Within AM05, rhombohedral LaFeO3 (biaxially strained by +2.4% in the (0001) plane) is found to have a net magnetic moment of 0.78 μB per atom. Experimentally, unstrained LaFeO3 (orthorhombic perovskite, Pnma) has a saturation moment per atom of 0.0088 μB (single crystal, in a saturating field, weak ferromagnetic moment of canted antiferromagnet, bulk).